PBEsol on r²SCAN geometries gives Si on Nb's site in NbN in P-6m2 (rich limits set by the pure elements or spontaneous vacancies, ignoring other compounds) (remark: not checked against measurements) a solution energy of Si under Nb-rich conditions, relative to bulk Si of 3.87 eV and a solution energy of Si under N-rich conditions, relative to bulk Si of 1.20 eV. rev-vdW-DF2//r²SCAN+rVV10 gives tetrakis(tert-butoxo)hafnium adsorbed on a full inhibitor layer of (dimethylamino)trimethylsilane (bound by SiMe3(NMe2) + H* → SiC3H9* + C2H7N; 2.8 per nm²), less one molecule per cell, on a-SiO₂ with a surface OH coverage of 4.1 per nm² (cell footprint 1.45 nm²) (remark: not checked against measurements; one patch of a glass that a learned potential made; the slab has a lower form) a ΔE_ads for the molecularly adsorbed state (negative = stable) of -0.82 eV.